r²SCAN, for the best-conducting or the mean polarisation run on AlPtMn (space group P63/mmc, hexagonal) (remark: above a zero of ε1 at 3.80 eV that is too damped to count) finished: energy of the first plasmon for the polarisation of highest conductivity or averaged over polarisations = 17.78 eV